First-principles data

[rev-vdW-DF2] H₂ on Al/Sc-terminated Al₃Sc(111) with 16.4 preadsorbed Al atoms/nm², 1.16 nm² cell: work function change on adsorption = -0.01 eV, highest harmonic wavenumber of the adsorbate = 4260 cm-1
[rev-vdW-DF2] Al(CH3)3I adsorbed on Al-terminated Al3Ta(110) precovered with 8.6 C per nm², 1.4 nm² cell (remark: the surface itself rearranges; the layer rearranges into a lower form than its reference; an adsorbate has partly split; the layer has a lower arrangement that the search missed; may include a further rebuilding of the surface): work function change on adsorption = -0.38 eV, highest harmonic wavenumber of the adsorbate = 3013 cm-1